First-principles data

1. NaCuTe (space group No. 129): HSE06 calculated minimum vertical gap between the valence and conduction bands 1.74 eV
2. Zr2NbI6 (space group No. 2): HSE06 calculated minimum vertical gap between the valence and conduction bands 0.74 eV
3. Mn5O8 (space group No. 166): r2SCAN+U calculated minimum vertical gap between the valence and conduction bands 0.99 eV
4. spinel Cu2GeO4: r2SCAN calculated minimum vertical gap between the valence and conduction bands 1.60 eV
5. LiAuO2 (space group No. 12): PBEsol calculated minimum vertical gap between the valence and conduction bands 1.60 eV
6. Rb2PtSbAs (space group No. 62): HSE06 calculated minimum vertical gap between the valence and conduction bands 1.91 eV
7. La2ICl2 (space group No. 12): HSE06 calculated minimum vertical gap between the valence and conduction bands 0.85 eV
8. Mn3FeAsSe3 (space group No. 8): HSE06 calculated minimum vertical gap between the valence and conduction bands 1.80 eV